Calculated properties

Compound, Case, Method, Remark, "Solute binding energy at the most stable site relative to a substitutional site in bulk Ru, negative if bound [eV]"
hcp Ru (10-12)[1-210] symmetric tilt grain boundary containing Ge, one solute atom per 0.69 nm², r²SCAN, this method missed its lab check, -0.83